Calculated properties

Crystal, Symmetry, Method, Remark, Formation energy [eV per atom], experiment
CoSn, P21/m, AM05, doubtful: it includes the strain energy of another functional's geometry, -0.02, CoSn (P6/mmm): formation enthalpy -30.1 kJ/mol (298 K)
CsRbLiInH6, P3m1, DFT-PBEsol, -, -0.16, -